PET-OMAD-S (machine-learned potential) run on anatase hafnium oxide (I4_1/amd) finished: relative total energy (P21/c phase taken as zero) = 39.72 meV per atom